ωB97M(2)//PBE0-D3(BJ) gives the gas-phase reaction [Ga(NHtBu)3]2 → 2 Ga(NHtBu)3 (remark: not checked against measurements) a 298 K dissociation enthalpy of 163.1 kJ/mol.
CCSD(T)//PBE0-D3(BJ) predicts that the gas-phase reaction [BeMe2]2 → 2 BeMe2 (remark: not checked against measurements) has a 298 K dissociation enthalpy of 69.9 kJ/mol.
PBE0-D3(BJ) gives the gas-phase reaction [Ca(acac)2]2 → 2 Ca(acac)2 (acac: acetylacetonato) (remark: not checked against measurements) a 298 K dissociation enthalpy of 163.7 kJ/mol and an entropy of reaction, ΔS_rxn (T = 298 K, P = 1 bar) of 186 J/(mol K).
ωB97M(2)//PBE0-D3(BJ) predicts that the gas-phase reaction [W(OMe)5]2 → 2 W(OMe)5 (remark: not checked against measurements; a ground state's spin is unsure) has a 298 K dissociation enthalpy of 175.0 kJ/mol.
PBE0-D3(BJ) predicts that the gas-phase reaction Ru2Cl4(CO)6 → 2 RuCl2(CO)3 (remark: not checked against measurements) has a Δ_dissH(298 K) of 196.2 kJ/mol and a ΔS_reaction (T = 298 K, P = 1 bar) of 216 J/(mol K).
CCSD(T)//PBE0-D3(BJ) gives the gas-phase reaction [MgEt2]2 → 2 MgEt2 (remark: not checked against measurements) a 298 K dissociation enthalpy of 117.1 kJ/mol.
ωB97M(2)//PBE0-D3(BJ) predicts that the gas-phase reaction [LiF]2 → 2 LiF has a 298 K dissociation enthalpy of 250.6 kJ/mol.
ωB97M-V//PBE0-D3(BJ) predicts that the gas-phase reaction [ZnH(NEt2)]2 → 2 ZnH(NEt2) (remark: not checked against measurements; unsure, as CCSD(T) disagrees) has a 298 K dissociation enthalpy of 127.3 kJ/mol, a reaction Gibbs free energy at 298 K and 1 bar of 72 kJ/mol, a reaction Gibbs free energy at 500 K and 1 bar of 34 kJ/mol and a reaction Gibbs free energy at 700 K and 1 bar of -3 kJ/mol.
ωB97M-V//PBE0-D3(BJ) gives the gas-phase reaction [Ca(OEt)2]2 → 2 Ca(OEt)2 (remark: not checked against measurements) a 298 K dissociation enthalpy of 241.2 kJ/mol, a reaction Gibbs free energy at 298 K and 1 bar of 176 kJ/mol, a reaction Gibbs free energy at 500 K and 1 bar of 129 kJ/mol and a reaction Gibbs free energy at 700 K and 1 bar of 82 kJ/mol.
PBE0-D3(BJ) predicts that the gas-phase reaction Nb2Br10 → 2 NbBr5 (remark: not checked against measurements) has a Δ_dissH(298 K) of 55.1 kJ/mol and a ΔS_reaction (T = 298 K, P = 1 bar) of 194 J/(mol K).
PBE0-D3(BJ) gives the gas-phase reaction [W(OEt)5]2 → 2 W(OEt)5 (remark: not checked against measurements; a ground state's spin is unsure) a 298 K dissociation enthalpy of 139.1 kJ/mol and an entropy of reaction, ΔS_rxn (T = 298 K, P = 1 bar) of 250 J/(mol K).
ωB97M-V//PBE0-D3(BJ) gives the gas-phase reaction [Zr(SMe)4]2 → 2 Zr(SMe)4 (remark: not checked against measurements) a 298 K dissociation enthalpy of 197.1 kJ/mol, a reaction Gibbs free energy at 298 K and 1 bar of 115 kJ/mol, a reaction Gibbs free energy at 500 K and 1 bar of 66 kJ/mol and a reaction Gibbs free energy at 700 K and 1 bar of 20 kJ/mol.